Simulation summary

SiCl₂F₃At (#64), external pressure of 0.5 GPa
functional: HSE06+D3
remark: doubtful: the cell isn't fully relaxed
computed band gap: 3.20 eV